KAgO in I4/mmm
functional: r2SCAN meta-GGA
theoretical minimum direct band gap: 2.006 eV

cubic perovskite KGeI3
functional: PBE0
theoretical minimum direct band gap: 1.304 eV

CuAu-ordered Ga0.5Al0.5N
functional: DFT (PBE)
theoretical minimum direct band gap: 2.655 eV

NbVO5 in Cm, +2.4% biaxial strain in the (010) plane
functional: PW91
theoretical minimum direct band gap: 2.060 eV